Pt6FeCr in No. 123 was studied in WC (remark: doubtful: it includes the strain energy of another functional's geometry), where its formation energy per atom equals -0.22 eV per atom.

Within PET-OMat-S (machine-learned potential), Al8Ni2Rh4RuIr in No. 44 is found to have a formation energy per atom of -0.91 eV per atom.